Simulation summary

We ran HSE06 on a defect pair of a substitutional C impurity at the O site and a substitutional Y impurity at the Hf site in ferroelectric orthorhombic hafnium(IV) oxide (in its lowest form at each charge) (remark: its two charges lie on unlike sites or axes; not checked against measurements) and found that its acceptor level (0/−) above Ev is 3.33 eV, its dε(0/-1)/dP, referenced to the VBM is 4 meV/GPa and its linear pressure coefficient of E_CBM − ε(0/-1) is 4 meV/GPa.
When P on Se's site in free-standing monolayer WSe2 (2H) under 4% biaxial tension is calculated with dielectric-dependent range-separated hybrid r2SCAN (remark: such values missed their lab check), the acceptor level (0/−) above Ev is 0.99 eV, the acceptor level (0/−) below Ec is 0.96 eV and the (0/-1) charge transition level relative to the vacuum level is -4.85 eV.
When Au on Nb's site in ferroelectric LiNbO3 (space group R3c) is calculated with r2SCAN with HSE06 band edges (remark: spin-orbit coupling matters here, and is left out; less sure for a partly filled d or f shell; the host's gap is unsure), the transition level (0/2−) above Ev is 2.70 eV and the transition level (0/2−) below Ec is 2.33 eV.
We ran r2SCAN on a substitutional N impurity at the O site in hafnium zirconate (space group Pc) (on the O site with 2 Hf + 1 Zr neighbours at a mean 2.11 Å, net spin 1 μB at charge +2 and 0 μB at charge +1, in a metastable form at charge +1) (remark: this method missed its lab check) and found that its double donor level (2+/+) above Ev is 1.36 eV and its double donor level (2+/+) below Ec is 3.10 eV.
When interstitial N in GaAl3P4 (space group P-43m) (an ordered alloy) is calculated with r2SCAN with HSE06 band edges (remark: a lower state may be missing), the donor level (+/0) above Ev is 0.41 eV, the donor level (+/0) below Ec is 1.89 eV, the acceptor level (0/−) above Ev is 1.54 eV and the acceptor level (0/−) below Ec is 0.77 eV.
When a defect pair of a substitutional Ge impurity at the Si site and interstitial Na in alpha-quartz silicon(IV) oxide (net spin 0 μB at charge +1 and 1 μB at charge 0, in a metastable form at charge +1) is calculated with HSE06 (remark: one charge is never the lowest (negative U)), the donor level (+/0) above Ev is 5.74 eV and the donor level (+/0) below Ec is 2.08 eV.